Computed values

With r2SCAN+rVV10, we obtain for ZrO$_2$ (polar orthorhombic Pca2₁) doped with Ga on 12.5% of the cation sublattice and charge-balanced by vacancies on 3.12% of O sites ((111) film, +2% epitaxial strain, one Zr$_{28}$Ga$_4$O$_{62}$ SQS supercell) (remark: the polar phase is strongly distorted) an average Bader charge of Ga of 2.00 e, an average Bader charge of Zr of 2.68 e and an average Bader charge of O of -1.34 e.
Calculations on layered h-GaN (constrained flat) doped with 4.17 cat.% Mg and with O on 4.17% of the anion sites (σ = 0, single SQS configuration, Ga$_{46}$Mg$_2$N$_{46}$O$_2$) with r2SCAN+rVV10 yield an average Bader charge of Ga of 1.71 e, an average Bader charge of Mg of 1.72 e, an average Bader charge of N of -1.72 e and an average Bader charge of O of -1.44 e.